Q: What does r2SCAN+rVV10 give for ZnEt2 adsorbed on amorphous HfO2 with 6.7 OH per nm² (coverage 0.84 × 10¹⁴ cm⁻², molecular state) (remark: one small patch, and a learned potential made the glass)?
A: The minimum Zn-Hf distance between adsorbate Zn and surface Hf is 3.29 Å and the largest change in Zn-C bond length on adsorption is 0.052 Å.